Computed values

ordered Sc<sub>0.8</sub>In<sub>0.2</sub>N in R-3m, +3% biaxial strain parallel to (0001), zero out-of-plane strain / DFT-PBEsol / electron effective mass 0.39 m_0